r2SCAN+rVV10 run on F-doped monolayer MoS2, F substituting for S at 11.5 nm⁻², surface unit cell of 1.40 nm² (remark: from a provisional projection) finished: mean ICOHP for F-Mo pairs where the added F binds to 3 Mo = -1.88 eV, ICOBI bond index of the F–Mo bonds, averaged over added F with Mo coordination number 3 = 0.22